Compound  Space group  Theory  Energy of formation [eV per atom]
rhombohedral ordered Cd₀.₂Mg₀.₈S  R3m  DFT-PBEsol  -1.26
tetragonal ordered Cd₀.₆Zn₀.₄O  I4/mmm  DFT-PBEsol  -1.14